First-principles data

Compound, Space group, System, Functional, Remark, Formation energy [eV]
Ba2Au3Sn4As, P-4m2, "neutral antisite gold on the tin sublattice (site 1 of 3), relative to the pure elements, supercell of 30 atoms", DFT-HSE06, doubtful: it includes the strain energy of another functional's geometry, 0.61
CaH2ZnSiO5, Cc, "neutral H vacancy (site 2 of 2), 40-atom cell, from the pure elements", DFT-PBEsol, -, 3.37
BeO, Pm-3n, "neutral beryllium-site vacancy, 48-site supercell, μ_O at the O-rich limit", DFT-PBEsol, -, 2.73
BaPtPd2Ga4, R-3m, "neutral interstitial nitrogen atom, relative to the pure elements, supercell of 32 atoms", DFT-PBEsol, -, 0.87
ZrNbGe2Sb2, P4mm, "neutral interstitial carbon atom, relative to the pure elements, supercell of 24 atoms", OFR2, doubtful: it includes the strain energy of another functional's geometry, 2.11
Ga4Al2N5P, Cm, "neutral antisite phosphorus on the gallium sublattice (site 4 of 4), relative to the pure elements, supercell of 36 atoms", MACE-MPA-0 (machine-learned potential), -, 2.03
Ti3Ir2Zn3, P-62m, "neutral antisite iridium on the titanium sublattice, relative to the pure elements, supercell of 24 atoms", DFT-PBEsol, -, 1.02
Ni3CuAl2, P4/mmm, "neutral Ni vacancy (next to 8 Al and 6 Ni), 24-atom cell, from the pure elements", SCAN+rVV10, -, 1.70
YZr2Zn, P4mm, "neutral Zn vacancy, 32-atom cell, from the pure elements", DFT-HSE06, doubtful: it includes the strain energy of another functional's geometry, 1.48
Sc5As3, P63/mcm, "neutral As vacancy, 32-atom cell, As-rich", MS1, doubtful: it includes the strain energy of another functional's geometry, 4.29
In4Al2As5Sb, P3m1, "neutral In-on-As antisite (site 1 of 5), 36-atom cell, from the pure elements", DFT-r2SCAN, -, 2.71
V12Al3Sn, Pmmm, "neutral aluminum-site vacancy (site 1 of 2), relative to the pure elements, supercell of 32 atoms", DFT (LDA), doubtful: it includes the strain energy of another functional's geometry, 3.99
YTaN2O, Pmc21, "neutral N vacancy (site 1 of 2), 40-atom cell, from the pure elements", DFT-HSE06, doubtful: it includes the strain energy of another functional's geometry, 3.56
GaBP2, P3m1, "neutral antisite boron on the gallium sublattice (site 1 of 2), relative to the pure elements, supercell of 32 atoms", MACE-MPA-0 (machine-learned potential), -, -0.07
Ti2TaGe2, P4/mbm, "neutral tantalum-site vacancy, relative to the pure elements, supercell of 30 atoms", DFT (LDA), doubtful: it includes the strain energy of another functional's geometry, 2.94
Mo2PtAl9, R3, "neutral molybdenum-site vacancy (next to 12 Al), relative to the pure elements, supercell of 48 atoms", PET-OMAD-S (machine-learned potential), -, 3.26